Calculated properties

Formula, Case, Theory, Remark, Segregation energy from the film's middle (negative if favorable) [eV per Dy]
free-standing (101) slab of tetragonal (P42/nmc) HfO₂ with 6 cation layers, "indexed on a 3.6 × 3.6 × 5.2 Å cell, bare, doped with 2 Dy for Hf and 1 O vacancy per 45 Å² cell, dopants in the outermost cation layer", r2SCAN on r2SCAN+rVV10 geometries, the same calculation in r2SCAN+rVV10 missed its lab check; the doped film is only metastable; the doped film is only metastable with the dopants in the middle, -0.649